[r2SCAN+U] LiFeBO3 [P1]: calculated smallest direct gap = 2.79 eV
[r2SCAN+U] orthorhombic YCoO3: Vzz(Y) = -6.58 ×10²¹ V/m², EFG asymmetry (Y) = 0.12, Vzz(Co) = -1.46 ×10²¹ V/m², EFG asymmetry (Co) = 0.90, Co NQCC (absolute value) = 14.9 MHz, highest zero-field quadrupole resonance frequency of the Co nuclei = 2.91 MHz
[r2SCAN+U] Sr4Fe3InO12 [Im-3m, no. 229]: electronic DOS at the Fermi energy = 0.088 per eV per atom
[r2SCAN meta-GGA] Ba2PdOsO6 [C2/m, no. 12]: electronic DOS at the Fermi energy = 0.059 per eV per atom